Simulation summary

1. Y2TiCoO6 (space group No. 225): GGA-PBEsol formation enthalpy -2.72 eV per atom